Computed values

| Crystal | System | Method | Bader charge of the reacting Ru atom at the transition state [e] | Bader charge of the reacting C atom at the transition state [e] | Bader charge of the reacting H atom at the transition state [e] |
|---|---|---|---|---|---|
| bare Ru(0001) | reaction Ru(EtCp)(dmpd) → C14H19Ru* + H* (by C-H scission; Ru(EtCp)(dmpd) = (2,4-dimethylpentadienyl)(ethylcyclopentadienyl)ruthenium), 1.01 nm² cell | r²SCAN+rVV10 | 0.05 | -0.11 | -0.01 |